Relaxed structures from a DFT study of Ga on Si's site near the interface of SiO2 on the polar faces of Al0.25Ga0.75N

They can include metastable forms and reference structures, such as a clean host or a free molecule. Learned potentials proposed many of the starting structures, and made any amorphous part.

A periodic cell (Al40Ga119H12N150O146Si65, charge +1), relaxed in HSE06:
532
Lattice="11.0371 11.4701 0 -11.9201 11.4701 0 0.8757 -0.6175 24.9292" pbc="T T T"
H -7.765 14.228 0.019
N -2.992 7.193 0.448
N -9.181 8.875 0.459
N -3.33 18.705 0.525
N 4.619 10.992 0.595
N -6.838 11.127 0.646
N -2.083 4.169 0.687
N 3.308 5.563 0.686
N 0.188 6.421 0.679
N -6.059 7.993 0.655
N -2.507 15.626 0.651
N 5.793 16.381 0.726
N 2.874 17.219 0.681
N -0.256 17.915 0.704
N 5.443 7.889 0.763
N 2.404 8.681 0.774
N -0.682 9.538 0.834
N -3.678 10.338 0.842
N 1.47 11.821 0.84
N -4.659 13.387 0.841
N 0.618 14.845 0.823
N -5.628 16.43 0.767
N 1.04 3.365 0.891
N 7.779 10.329 0.879
N -10.07 11.87 0.911
N -1.503 12.583 0.926
N 6.767 13.381 0.871
N 3.699 14.146 0.938
N -1.174 21.046 0.898
N -1.14 1.145 0.959
N -7.751 14.107 1.024
Ga -3.457 5.431 1.238
Ga -1.174 7.694 1.216
Ga -7.376 9.339 1.214
Ga -0.33 4.685 1.34
Al -6.448 6.215 1.339
Ga -4.254 8.528 1.285
Ga 7.227 8.508 1.339
Al 1.083 10.02 1.301
Al -10.435 10.054 1.332
Ga 6.326 11.557 1.342
Ga 3.331 12.283 1.308
Ga -0.736 16.158 1.32
Ga -3.804 16.912 1.305
Ga 1.502 18.513 1.261
Ga -1.567 19.192 1.295
Al 5.003 6.174 1.413
Ga 1.933 6.871 1.362
Ga 4.202 9.27 1.363
Al -1.96 10.837 1.426
Ga -5.094 11.574 1.388
Ga -8.192 12.287 1.387
Al 0.199 13.096 1.441
Ga -2.861 13.855 1.392
Ga 8.542 13.88 1.432
Ga 2.372 15.457 1.388
Al 0.56 1.639 1.505
Ga 2.794 3.881 1.528
Al 9.472 10.861 1.476
Ga -5.962 14.653 1.465
Ga 5.46 14.659 1.49
N -3.438 5.456 3.227
N -1.187 7.703 3.197
N -4.306 8.491 3.238
N -7.362 9.24 3.218
N 1.134 9.95 3.207
N 4.577 17.705 3.249
N 1.548 18.489 3.247
N 0.667 21.451 3.236
N -0.304 4.679 3.285
N 5.004 6.194 3.306
N 1.988 6.95 3.316
N 7.181 8.474 3.286
N 4.147 9.213 3.322
N -2.009 10.783 3.298
N 9.448 10.793 3.341
N -5.124 11.569 3.319
N 6.336 11.56 3.304
N -8.196 12.316 3.333
N 3.303 12.314 3.281
N 0.219 13.1 3.303
N -2.916 13.872 3.333
N 2.383 15.475 3.328
N -0.73 16.155 3.266
N -3.856 16.924 3.257
N -1.617 19.188 3.252
N 0.621 1.635 3.356
N 2.816 3.969 3.424
N 8.529 13.881 3.365
N -5.983 14.682 3.385
N 5.472 14.684 3.401
Ga -2.09 4.215 3.929
Ga 0.161 6.46 3.904
Ga -2.958 7.225 3.882
Al -6.043 7.997 3.853
Al 5.453 7.965 3.912
Al 2.407 8.725 3.913
Ga -0.678 9.483 3.856
Ga -3.795 10.272 3.912
Ga 7.659 10.277 3.934
Ga -6.887 11.017 3.935
Ga -9.973 11.793 3.918
Ga 1.534 11.78 3.876
Ga -1.566 12.584 3.914
Ga 3.687 14.125 3.93
Ga 0.614 14.9 3.926
Ga -2.495 15.67 3.93
Al -5.58 16.439 3.935
Al 5.882 16.456 3.905
Al 2.839 17.224 3.891
Ga -0.248 17.942 3.884
Ga -3.379 18.698 3.925
Al 1.959 20.229 3.892
Ga -1.129 20.974 3.895
Ga 1.02 3.424 3.982
Al 3.28 5.715 3.974
Ga 4.591 11.025 3.952
Ga 9.872 12.594 3.955
Ga 6.762 13.346 3.971
Ga -4.68 13.353 3.969
Ga -7.762 14.111 3.973
N -2.946 7.246 5.833
N -6.052 8.028 5.764
N 5.437 8.006 5.81
N 2.414 8.72 5.828
N -0.691 9.503 5.8
N 1.51 11.8 5.815
N -1.584 12.578 5.848
N -5.575 16.435 5.824
N 5.891 16.445 5.801
N 2.804 17.225 5.795
N 1.975 20.207 5.815
N -1.136 20.981 5.834
N 1 3.438 5.901
N -2.031 4.214 5.872
N 3.252 5.739 5.855
N 0.19 6.441 5.864
N -3.839 10.308 5.864
N 7.628 10.306 5.888
N -6.866 11.007 5.891
N 4.608 11.007 5.904
N -9.976 11.809 5.851
N 9.879 12.581 5.882
N -4.711 13.313 5.899
N 6.752 13.308 5.904
N -7.783 14.114 5.903
N 3.678 14.116 5.87
N 0.567 14.909 5.858
N -2.461 15.681 5.869
N -0.238 17.915 5.852
N -3.38 18.711 5.867
Al 1.936 6.966 6.439
Al -7.322 9.25 6.449
Ga -2.031 10.777 6.438
Ga 2.35 15.429 6.442
Al 1.502 18.448 6.42
Ga 0.617 1.617 6.494
Ga 2.791 3.942 6.48
Al -0.294 4.689 6.47
Ga -3.395 5.465 6.509
Ga 5.032 6.234 6.53
Ga -1.17 7.741 6.459
Ga -4.293 8.507 6.486
Ga 7.191 8.503 6.518
Al 4.158 9.244 6.456
Ga 1.066 10.024 6.451
Ga 9.436 10.778 6.464
Al -5.137 11.557 6.478
Al 6.332 11.557 6.497
Ga -8.208 12.306 6.492
Ga 3.265 12.311 6.479
Ga 0.191 13.088 6.461
Ga -2.917 13.862 6.454
Ga 8.54 13.869 6.462
Ga -6.003 14.653 6.506
Ga 5.459 14.66 6.478
Al -0.718 16.16 6.452
Ga -3.822 16.927 6.528
Ga 4.58 17.719 6.488
Ga -1.598 19.207 6.473
Ga 0.625 21.496 6.47
N -0.291 4.66 8.347
N 1.936 6.948 8.333
N -0.726 16.133 8.334
N 1.498 18.428 8.321
N 0.652 1.574 8.43
N 2.817 3.909 8.408
N -1.196 7.769 8.399
N -4.336 8.48 8.448
N -7.291 9.228 8.359
N 4.191 9.225 8.364
N -10.404 10.088 8.43
N 1.073 10.09 8.408
N -2.028 10.765 8.371
N 9.446 10.763 8.395
N -5.147 11.577 8.371
N 6.326 11.576 8.388
N -8.24 12.352 8.441
N 3.236 12.353 8.429
N 0.218 13.045 8.403
N -2.93 13.852 8.37
N 8.539 13.853 8.377
N 5.428 14.698 8.43
N 2.374 15.388 8.376
N -1.631 19.234 8.415
N -3.438 5.442 8.459
N -6.41 6.245 8.48
N 5.073 6.237 8.512
N 7.147 8.477 8.475
N -6.044 14.695 8.453
N -3.875 16.908 8.476
Ga 0.119 6.459 8.937
Ga 2.389 8.756 8.896
Al 3.68 14.146 8.927
Ga -0.311 17.926 8.942
Ga 1.951 20.225 8.913
Ga -2.061 4.163 9.019
Ga 3.287 5.676 9.04
Ga -3.808 10.28 8.989
Ga 7.665 10.28 9.009
Ga -6.904 11.037 9.014
Ga 4.566 11.037 9.02
Al -9.96 11.836 9.049
Al 1.519 11.834 9.039
Ga -1.599 12.567 8.964
Ga 9.868 12.57 8.979
Ga -4.698 13.376 9.02
Ga 6.769 13.381 9.02
Al -7.793 14.141 8.952
Ga 0.6 14.856 9.031
Ga -2.492 15.631 9.02
Ga 2.845 17.15 9.02
Ga 1.036 3.386 9.051
Ga -2.959 7.237 9.094
Al -6.046 8.004 9.139
Ga -0.692 9.535 9.068
Al 5.884 16.422 9.124
Ga -3.394 18.704 9.113
Ga -1.136 21.002 9.083
Al 5.432 8.003 9.157
Al -5.589 16.417 9.154
N 2.364 8.681 10.816
N -7.828 14.191 10.788
N 3.646 14.195 10.76
N 1.925 20.153 10.848
N -2.042 4.104 10.927
N 0.157 6.486 10.855
N -3.776 10.289 10.905
N 7.699 10.291 10.922
N -1.614 12.583 10.865
N 9.858 12.585 10.879
N -2.482 15.574 10.929
N -0.276 17.951 10.865
N 0.994 3.307 10.995
N 3.209 5.721 11.021
N -2.938 7.239 11.03
N -6.939 11.02 10.996
N 4.529 11.017 11.01
N 1.551 11.849 10.988
N -9.929 11.855 10.996
N -4.657 13.382 10.964
N 6.813 13.385 10.966
N 0.553 14.774 10.975
N 2.77 17.189 11
N -6.128 8.075 11.126
N 5.348 8.075 11.141
N -0.645 9.576 11.061
N -5.605 16.4 11.115
N 5.875 16.402 11.083
N -3.378 18.708 11.05
N -1.088 21.046 11.081
Al 1.879 6.952 11.15
Al 1.444 18.418 11.168
Ga -0.281 4.676 11.525
Ga -2.038 10.828 11.531
Ga 9.437 10.831 11.542
Ga -5.119 11.579 11.501
Ga 6.351 11.582 11.509
Ga -8.118 12.456 11.473
Ga 3.357 12.468 11.472
Al 0.11 13.002 11.548
Al -2.891 13.835 11.542
Al 8.58 13.839 11.55
Ga -0.718 16.137 11.526
Al 0.546 1.535 11.56
Al -7.523 9.332 11.638
Al 3.938 9.321 11.632
Ga -10.296 10.046 11.554
Ga 1.183 10.034 11.56
Ga -6.09 14.546 11.584
Ga 5.378 14.555 11.563
Ga 2.312 15.358 11.636
Ga 2.752 3.891 11.657
Ga -3.317 5.407 11.652
Ga -1.143 7.737 11.726
Ga -4.253 8.537 11.664
Ga 7.224 8.539 11.68
Ga -3.755 16.873 11.67
Ga -1.58 19.202 11.744
Ga 4.973 6.221 11.816
Ga 4.535 17.684 11.787
O -6.807 13.474 13.04
O 4.621 13.486 13.017
O -8.75 9.748 13.087
O 2.627 9.655 13.068
O 0.225 0.934 13.169
H 2.811 3.799 13.181
H -0.942 7.866 13.243
O -0.211 12.409 13.161
O -2.606 13.6 13.232
O 8.873 13.61 13.239
H 2.361 15.255 13.16
O -0.104 5.186 13.252
O -5.007 11.374 13.269
O 6.489 11.405 13.277
O -0.56 16.611 13.263
H -1.37 19.312 13.262
O -2.792 5.261 13.367
O -3.949 8.907 13.431
O 7.532 8.922 13.442
O -3.246 16.72 13.39
O 4.524 17.515 13.613
O 4.956 6.129 13.651
O -2.408 11.04 13.7
O 9.068 11.05 13.746
Si -1.626 12.546 13.939
Si -3.987 10.399 14.009
Si 7.485 10.411 14.027
Si 9.85 12.558 13.953
Si -1.406 5.273 14.18
Si -1.858 16.698 14.198
Si 4.756 13.786 14.62
O 2.819 19.162 14.612
Si -8.479 9.271 14.661
Si 2.936 9.303 14.671
Si -6.71 13.74 14.651
O 5.923 14.932 14.743
O 3.281 7.745 14.794
O 4.279 10.166 14.832
O -5.552 14.884 14.84
Si 3.678 17.822 14.947
Si 4.151 6.389 15.021
O -7.112 10.029 14.991
O -8.197 14.171 15.12
O -1.304 4.041 15.214
O -1.429 6.594 15.154
O 3.287 14.201 15.153
O -1.776 15.457 15.225
O 2.531 16.699 15.22
O -1.852 18.002 15.194
O 3.025 5.235 15.27
O -0.842 1.489 15.477
O -4.558 10.466 15.53
O 6.853 10.451 15.529
O 5.207 12.541 15.524
O -1.298 12.918 15.474
O -6.314 12.475 15.562
O 1.164 3.26 15.686
O -9.663 9.531 15.729
O 1.731 9.61 15.708
O 0.706 14.692 15.667
Si 2.705 3.743 15.81
Si 5.322 10.961 15.774
Si 2.229 15.225 15.816
O -3.763 5.613 15.871
Si -6.09 10.913 15.867
O -4.181 17.026 15.942
Si -0.404 2.982 15.995
Si -0.856 14.409 15.999
Si 6.666 15.565 16.043
Si -4.805 15.518 16.136
O -6.47 6.568 16.326
Si -2.579 6.695 16.266
Si -3.002 18.118 16.304
O 5.073 6.551 16.388
O 8.56 8.238 16.496
O -2.939 8.276 16.519
O -0.745 9.776 16.556
O -1.067 21.053 16.593
O 7.697 14.512 16.703
O -3.779 14.457 16.792
Si 0.779 9.436 17.026
O 5.475 15.736 17.133
Si 0.469 20.825 17.072
O 4.787 10.621 17.248
O -5.978 15.717 17.24
Si -2.148 9.447 17.325
Si 9.404 9.367 17.305
O 3.028 3.735 17.378
O -6.499 10.594 17.395
O 2.488 15.289 17.389
O -0.856 3.086 17.558
O 8.59 10.75 17.564
O -1.277 14.516 17.571
Si 5.125 17.227 17.649
Si 5.593 5.746 17.733
O -2.044 6.193 17.711
O 0.797 7.922 17.669
O -3.058 10.752 17.669
O -2.473 17.679 17.772
O 0.641 19.389 17.843
Si -2.414 2.988 18.041
O -10.121 10.511 18.13
O 1.275 10.528 18.142
Si -2.818 14.434 18.107
O -4.587 6.285 18.469
O 6.917 6.249 18.591
Si 3.065 4.633 18.696
O 3.944 17.09 18.731
O 1.729 5.549 18.754
O 4.35 5.622 18.759
O -1.664 8.971 18.801
Si 4.879 11.087 18.782
O 8.44 13.068 18.82
Si 2.669 16.09 18.756
O -2.149 20.357 18.811
Si -3.076 5.788 18.889
Si -6.591 11.175 18.893
Si 7.983 11.534 18.87
O -7.536 12.502 18.923
O -2.982 13.064 18.925
O -2.909 4.178 19.041
Si 1.23 7.071 19.002
O 6.404 11.48 19.014
Si -3.527 11.56 19.014
O 4.002 12.424 19.044
O 1.4 17.06 19.01
Si -3.464 17.25 18.977
O -3.291 15.639 19.096
Si 0.983 18.6 19.238
O -5.104 11.621 19.283
O 2.533 7.88 19.494
O 4.409 9.788 19.642
Si -10.385 11.112 19.614
O 1.92 1.206 19.695
Si 1.141 11.103 19.665
O 3.238 3.48 19.825
O 2.889 14.904 19.818
O -7.092 9.998 19.914
O 1.623 12.624 19.913
Si -8.538 13.344 19.89
O 2.214 19.397 19.931
O 11.041 10.916 20.024
O 0.062 6.92 20.143
Si 9.835 9.859 20.112
O -0.384 10.935 20.139
Si 3.095 13.323 20.054
O -2.602 6.523 20.24
Si -1.591 9.87 20.152
O 8.526 10.776 20.2
O -2.92 10.761 20.289
O -2.923 17.928 20.348
O -0.285 18.5 20.255
Si 3.169 9.065 20.36
O 2.042 10.186 20.646
Si -8.306 9.248 20.699
O -9.513 10.325 20.726
Si -1.308 7.146 20.988
Si -1.666 18.676 21.051
O -1.437 8.736 21.271
O -1.93 20.256 21.288
O -7.936 13.094 21.362
O 3.848 13.317 21.482
O 3.467 8.372 21.792
O 5.391 11.24 22.041
O -7.935 8.853 22.236
O -1.422 6.483 22.498
Si 4.829 12.635 22.554
O -1.589 18.121 22.615
Si -7.184 12.982 22.735
O 5.913 8.565 22.819
O -5.724 12.351 22.809
O 1.291 7.355 23.078
Si 2.579 8.292 23.11
O 2.828 4.919 23.201
O -3.16 15.206 23.225
O 4.952 15.813 23.157
O 1.182 18.745 23.217
O 0.025 4.283 23.297
O 5.559 5.324 23.333
O -4.155 6.391 23.328
O -5.471 8.898 23.253
O 5.977 13.495 23.314
O -0.484 15.796 23.263
O 2.342 16.195 23.33
O -4.127 17.668 23.339
O -1.341 1.977 23.377
O -2.693 4.231 23.411
Ga 5.964 10.233 23.426
O -1.53 13.329 23.36
O -2.79 8.354 23.546
O 1.197 12.236 23.455
O -7.271 14.463 23.495
O 4.199 18.216 23.516
O 1.479 0.892 23.576
Ga 1.188 5.616 23.643
Si -2.564 6.758 23.621
O 8.663 8.402 23.576
O 2.202 9.781 23.616
O 10.277 10.411 23.639
Ga -5.439 10.697 23.62
O 7.661 10.893 23.636
O -3.637 10.952 23.551
O -7.93 11.847 23.633
Si 2.24 19.869 23.562
O -9.675 9.789 23.745
O -1.086 10.279 23.655
O 3.768 12.088 23.737
Ga 6.566 15.248 23.696
Ga 0.763 17.033 23.668
Si -2.727 18.38 23.724
Si -1.283 3.519 23.803
Ga 6.171 7.144 23.752
Si -5.366 7.418 23.8
Si -1.675 14.858 23.755
Ga -4.649 15.959 23.79
Si 3.784 16.643 23.803
Ga -0.281 0.652 23.914
Si 4.202 4.558 23.855
Ga -0.533 11.978 23.879
Si -2.589 9.86 24.003
Si 2.375 11.343 24.014
Si 8.824 9.914 24.051
Si -9.363 11.321 24.095
O 3.626 7.76 24.312
H 0.127 9.017 24.744
H -3.76 12.734 24.747
H 1.524 14.208 24.729
H 1.936 2.682 24.801
H 7.604 12.736 24.777
H -0.326 20.522 24.808
H 4.678 13.551 24.855
